DFT results

With DFT (PBEsol), we obtain for Al3InP4 in P-43m (+0.5% biaxial strain in the (001) plane) (remark: without LO-TO splitting) an ω_max(Γ) of 421 cm^-1.